At the r²SCAN+rVV10 level, tetragonal Ca₃EuBi₂O (I4mm) shows a ΔE_hull of 1 meV/atom, an E_coh per atom of 4.19 eV atom⁻¹, a density ρ of 6.25 g cm⁻³ and a formation energy with SOC of -1.740 eV atom⁻¹.
According to DFT-r2SCAN, PuNi (Cmcm) has a number of electrons in occupied 6d states per Pu atom of 2.5, an E_F-referenced center of mass of the occupied Pu 6d partial DOS of -2.36 eV, a number of electrons in occupied 5f states per Pu atom of 5.3, an E_F-referenced center of mass of the occupied Pu 5f partial DOS of -1.19 eV, a number of electrons in occupied 3d states per Ni atom of 8.8 and an E_F-referenced center of mass of the occupied Ni 3d partial DOS of -2.14 eV.